Calculated properties

crystal & case & theory & Ir 4f7/2 binding energy (referenced to the Fermi level, calibrated to one measured line) [eV] & Ir 4f7/2 relative binding energy (substrate line set to zero) [eV] \\
\hline
Ir(111) slab with a p(2×2) array of O adatoms in threefold fcc positions (¼ monolayer) & surface Ir atom (bonded to 9 Ir, and to N of the adsorbate; 1.1 Å below the adsorbate-free surface's top heavy atom) beside intact adsorbed N2, coverage 0.98 per nm² & RPBE ΔSCF on r2SCAN+rVV10 geometries & 60.77 & -0.03 \\